Simulation summary

Calculations on a neutral missing Se atom (VSe) in spinel Lu$_{2}$CdSe$_{4}$ (selenium-rich environment) with r2SCAN+rVV10 yield a formation energy of 3.6 eV.
With r2SCAN+rVV10, we obtain for a neutral missing Cl atom (VCl) in CrZr$_{6}$Cl$_{12}$ (R$\bar{3}$, #148) (chlorine-rich environment) a formation energy of 4.7 eV.
With r2SCAN, we obtain for a neutral missing Ag atom (VAg) in Ag$_{3}$Pb$_{2}$Ge$_{3}$P$_{6}$ (I$\bar{4}$3m, #217) (silver-rich environment) a formation energy of 0.7 eV.
Calculations on a neutral missing O atom (VO) in Li$_{2}$Sc$_{2}$W$_{3}$TeO$_{16}$ (P2, #3) (oxygen-rich environment) with r2SCAN yield a formation energy of 1.6 eV.
With r2SCAN, we obtain for a neutral missing Fe atom (VFe) in Fe$_{3}$NiAl$_{4}$ (P4/mmm, #123) (iron-rich environment) a formation energy of 1.2 eV.
With r2SCAN+rVV10, we obtain for a neutral missing Bi atom (VBi) in Bi$_{8}$S$_{3}$ (R$\bar{3}$m, #166) (bismuth-rich environment) a formation energy of 0.2 eV.
Calculations on a neutral missing Te atom (VTe) in Ba$_{6}$Mg$_{2}$Sb$_{2}$Te$_{5}$ (R$\bar{3}$m, #166) (tellurium-rich environment) with r2SCAN+rVV10 yield a formation energy of 4.5 eV.
Calculations on a neutral Ir vacancy in Ir19Al17Si25 (Imm2) (Ir-rich) with r2SCAN yield a formation energy of 0.2 eV.